Formula	Symmetry	Case	Method	avg. transverse strain ε_T [%]
Mg3GaAlO6	R3m	+1.5% uniaxial strain along [0001]	r2SCAN	-0.347